Simulation summary

When PbSnS3 (space group C2/m) is calculated with hybrid DFT (HSE06), the mean distance from the Pb site to its 9 nearest neighbours is 3.299 Å.